Calculated properties

optB88-vdW//r2SCAN+rVV10 run on a-SiO2 with an OH site density of 4.1 sites/nm², MoOCl4 adsorbed on a full inhibitor layer of acetic acid (bound by AcOH + OH* → C2H3O2* + H2O; 3.4 per nm²), less one molecule per cell,, lateral cell area: 1.45 nm² (remark: not checked against measurements; one patch of a glass that a learned potential made; the slab has a lower form) finished: molecular adsorption energy (negative if bound) = -1.01 eV